DFT results

Formula	Symmetry	Functional	Debye temperature derived from elastic moduli [K]
Pd8Ag	I4/mmm	GGA-PBEsol	297.9